Simulation summary

Compound  Space group  Case  Theory  Remark  Surface energy per unit area [J/m^2]
CsTi2OSe2  P4/mmm  (001) facet  r²SCAN  -  0.28
MnFeGa  P6_3/mmc  (21-30) facet  r²SCAN  -  1.77
Nb7Rh6  R-3m  (11-20) facet  r²SCAN  -  2.44
Ag3Sn4Se8  C2/m  (100) facet  r2SCAN+rVV10  -  0.48
holmium tin oxide (Ho2Sn2O7)  Fd-3m  (110) facet  r²SCAN  -  2.17
GdMnB4  Pbam  (010) facet  r²SCAN  -  2.76
La3Ni3Si7  Amm2  (113) facet, no spin  r²SCAN  -  1.28
In2AlN3  I-4m2  (101) surface  r2SCAN+rVV10  may be polar  2.26
Ca4TiN4  P-1  (101) facet  r²SCAN  -  1.11
Cu3Ag4  I4/mmm  (001) facet  r²SCAN  -  1.00
Cu9In11Se20  I-4  (100) facet  r²SCAN  -  0.50
A15 Ti3Ir  -  (310) facet  r²SCAN  -  2.29
Na2MgGeO4  I-4  (101) surface  r²SCAN  may be polar  1.05
Fe4Al3Si  P-1  (001) facet  r²SCAN  -  1.67
Sc3GeSe2  Immm  (105) facet  r²SCAN  -  0.74
ordered Mg0.75Zn0.25Se  Pmn2_1  (120) facet  r2SCAN+rVV10  -  0.56
Al4GeC4  P6_3mc  (10-10) facet  r²SCAN  -  1.81
Ti9In3O2  C2/m  (201) facet  r²SCAN  -  1.68
Sc2Ge2O7  Fd-3m  (111) surface  r²SCAN  -  1.60
Zn2OSe  I-42d  (101) facet  r²SCAN  -  0.65
Pb7In16SnO40  Fmm2  (101) facet  r²SCAN  -  0.76
KYTe2  R-3m  (10-11) facet  r2SCAN+rVV10  -  0.55
TlSc4Se3  P6_3/mmc  (10-13) facet  r2SCAN+rVV10  -  1.09
Ti11RhB24  R-3m  (10-11) facet  r²SCAN  -  2.88